First-principles data

GGA-PBEsol run on MgPb3Se4 (R-3m), +0.75% uniaxial strain along [1-100] (remark: doubtful: the gap is so narrow that the bands may be inverted) finished: hole conductivity effective mass (directional harmonic mean) = 0.127 m_e
rVV10 run on C10H9BrClNO2 (P21), at 8 GPa (remark: doubtful: the cell isn't fully relaxed) finished: hole conductivity effective mass (directional harmonic mean) = 2.596 m_e
GGA-PBEsol run on Cd4Se3Te3Zn2 (Cm) finished: hole conductivity effective mass (directional harmonic mean) = 0.143 m_e
GGA-PBEsol run on Al7As3Sb4 (R3) finished: hole conductivity effective mass (directional harmonic mean) = 0.202 m_e
LMBJ run on FNa3Te (Pm-3m), +1.5% biaxial strain in the (001) plane finished: hole conductivity effective mass (directional harmonic mean) = 1.129 m_e
mBJ run on calcium carbide (I4/mmm) finished: hole conductivity effective mass (directional harmonic mean) = 2.683 m_e
LDA run on neon (Fm-3m), at 4.5 GPa (remark: doubtful) finished: hole conductivity effective mass (directional harmonic mean) = 3.454 m_e
vdW-DF run on NaLi2Ba3SbBi2 (Ima2) finished: hole conductivity effective mass (directional harmonic mean) = 0.189 m_e
r²SCAN run on alpha-lithium iodate, -1% uniaxial strain along [0001] finished: hole conductivity effective mass (directional harmonic mean) = 8.096 m_e
HSE06+D3 run on C4H6N4O3S2 (P-1), at 2 GPa (remark: doubtful) finished: hole conductivity effective mass (directional harmonic mean) = 5.821 m_e
BLYP run on ClCsF2 (P63/mmc) (remark: doubtful) finished: hole conductivity effective mass (directional harmonic mean) = 5.069 m_e
GGA-PBEsol run on CsKPbZn (Ama2) finished: hole conductivity effective mass (directional harmonic mean) = 1.218 m_e, G_H = 5.51 GPa, VRH Young's modulus = 14.46 GPa, Poisson's ratio (Voigt–Reuss–Hill average) = 0.312, longitudinal wave speed c_L in a polycrystal = 2.082 km/s
GGA-PBEsol run on Cd5Hg3S7Se (P3m1), on the lattice of Hg3Zn5S7Se (remark: doubtful: the gap is so narrow that the bands may be inverted) finished: hole conductivity effective mass (directional harmonic mean) = 0.144 m_e
r2SCAN+D3(BJ) run on Cd5MgS3Se3 (P3m1) finished: hole conductivity effective mass (directional harmonic mean) = 0.390 m_e
SCAN+rVV10 run on AgLuSeTe (P2/m) finished: hole conductivity effective mass (directional harmonic mean) = 0.198 m_e
rev-vdW-DF2 run on GaIn2SSe2 (P3m1) finished: hole conductivity effective mass (directional harmonic mean) = 0.124 m_e
rVV10 run on C6H2B2Cl2Se4 (P-1), at 2 GPa (remark: doubtful) finished: hole conductivity effective mass (directional harmonic mean) = 1.738 m_e
GLLB-SC run on Cd4Mg3ZnS2Te6 (Cm), +4.5% shear strain between [010] and [100] finished: hole conductivity effective mass (directional harmonic mean) = 0.359 m_e
GLLB-SC run on SiSSe (P21/c), +2% uniaxial strain along [001], other dimensions held (remark: doubtful) finished: hole conductivity effective mass (directional harmonic mean) = 2.238 m_e
r²SCAN run on Cs2H5In (P4/mmm) finished: hole conductivity effective mass (directional harmonic mean) = 0.815 m_e
GGA-PBEsol run on LaCsSe2 (R-3m) finished: hole conductivity effective mass (directional harmonic mean) = 0.617 m_e, G_H = 18.82 GPa, VRH Young's modulus = 47.77 GPa, second-order elastic constant C11 = 61.83 GPa, second-order elastic constant C12 = 19.48 GPa
r2SCAN+D3(BJ) run on As4O7S (P-1), at 4.5 GPa (remark: doubtful) finished: hole conductivity effective mass (directional harmonic mean) = 1.054 m_e
GGA-PBEsol run on Ca3CdO4 (R-3m) finished: hole conductivity effective mass (directional harmonic mean) = 0.804 m_e
vdW-DF-C09 run on AuGaGeSe4 (I-4) finished: hole conductivity effective mass (directional harmonic mean) = 0.145 m_e, G_H = 19.60 GPa, VRH Young's modulus = 50.99 GPa, second-order elastic constant C11 = 58.56 GPa, second-order elastic constant C12 = 33.38 GPa